Simulation summary

A Ga atom (with a share of the trapped electrons; neighbours O at 1.83, 1.87 and 1.89 Å; nearest metal Ga at 2.32 Å; 4.73 Å from the defect) at an O vacancy holding one H (charge -1; as H on metal; the missing O was bonded to 3 Ga; nearest metals Ga at 1.8 Å, Ga at 1.8 Å, Ga at 2.5 Å, Ga at 3.4 Å and Ga at 3.7 Å) in amorphous Ga-Zn oxide (Ga:Zn = 5:1) was studied in r2SCAN (remark: such values missed their lab check; a learned potential made the glass; metals trap two of the electrons), where its ⁷¹Ga NMR quadrupolar coupling parameter C_Q equals -24.1 MHz and its electric-field-gradient (EFG) asymmetry η equals 0.11.
Within HSE06 on r2SCAN geometries, a Ga atom (bonded to 4 O; 3.15 Å from the defect) at an O vacancy holding one H (charge -1; as H on metal; the missing O was bonded to 3 Ga; nearest metals Ga at 1.7 Å, Ga at 1.9 Å, Ga at 2.1 Å, Ga at 3.1 Å and Ga at 3.3 Å) in Ga2O3 with an amorphous structure (remark: such values missed their lab check; a learned potential made the glass; metals trap two of the electrons; includes a lasting rearrangement of the glass) is found to have a ⁷¹Ga NMR quadrupolar coupling parameter C_Q of 18.9 MHz.